{"formula": "rhenium at the coincidence-lattice interface of ruthenium (0001) with the titanium-terminated (111) face of TiN", "case": "solute occupying the most compressed Ru site, one per 1.01 nm², surface cells matched 16:13, rotated by 13.9°, TiN strained 0.3% and 0.3%", "xc": "r²SCAN", "remark": "not checked against measurements; an idealized interface, with no sites tried inside the TiN", "energy of the segregated solute minus that of the solute on a substitutional site in bulk Ru [eV]": 0.06}
{"formula": "In-doped (112̄1)[11̄00] symmetric tilt GB in hcp Ru", "case": "most compressed Ru substitutional site, solute coverage 1/0.84 nm⁻²", "xc": "r²SCAN", "remark": "this method missed its lab check", "energy of the segregated solute minus that of the solute on a substitutional site in bulk Ru [eV]": -0.20}